Computed values

- silicon(IV) selenide (SiSe2) in I-42d, on the lattice of SiS2: MACE-MPA-0+D3(BJ) (machine-learned potential) lowest optical phonon at the zone centre (negative if imaginary) 98.76 cm⁻¹
- BTaC2 in P6_3mc: DFT (PBEsol) energy of formation 0.5 eV per atom
- rocksalt hafnium(IV) carbide, -0.5% biaxial strain in the (001) plane: DFT (r2SCAN) density of states within about 0.2 eV of the Fermi level 0.130 states/eV per atom
- La2NiSiO6 in P4/mmm, at 9 GPa: DFT (PBEsol) (remark: not the ground state) net moment 0.0 μB per atom
- GaAlNP in P3m1: DFT (PBE) lattice constant a 3.527 Å, lattice constant c 11.66 Å, density 3.745 g/cm³, mean distance to the nearest neighbour 2.082 Å
- anticotunnite dirubidium sulfide: HSE06@PBE calculated smallest direct gap 3.116 eV
- Cs2BaHfS4 in P-3m1: PET-OMat-S (machine-learned potential) bulk modulus 24 GPa
- Zr11VO24 in Pmm2, +3% biaxial strain in the (001) plane: HSEsol calculated band gap 2.7 eV